r2SCAN meta-GGA run on cesium thorium fluoride Cs₂ThF₆ (space group Immm, orthorhombic) finished: a-axis electron effective mass = 1.6 m_0, electron m* (∥ c) = 3.1 m_0, electron effective mass me* along the b direction = 3.8 m_0
r2SCAN meta-GGA run on sodium copper mercury fluoride Na₂CuHgF₈ (space group P-1, triclinic) finished: electron effective mass at 19° from [10−1] = 2.8 m_0, electron effective mass at 22° from [1−11] = 19 m_0
r²SCAN+rVV10 run on lithium thallium plutonium selenide Li₂Tl₂PuSe₄ (space group C2/m, monoclinic) finished: electron effective mass m* along a direction tilted 18° from the reciprocal axis a* = 4.2 m_0, electron effective mass me* along the b direction = 5.5 m_0, electron mass 18° off the c-axis = 15 m_0
r²SCAN+rVV10 run on AgSe₂O₅ (space group C2/c, monoclinic) finished: me* (12° from c*) = 1.8 m_0, electron effective mass at 12° from the a axis = 3.5 m_0, electron effective mass me* along the b direction = 7.0 m_0